Simulation summary

According to GGA-PBEsol, GaAlAs₂ (space group Cm) (atomic ordering with Cm symmetry) (remark: doubtful: it includes the strain energy of another functional's geometry) has an energy relative to the P1 ordering of -0.838 meV atom⁻¹. At the AM05 level, InGaSb₂ (space group Cm) (atomic ordering with Cm symmetry) (remark: doubtful: it includes the strain energy of another functional's geometry) shows an energy relative to the P1 ordering of 6.005 meV atom⁻¹.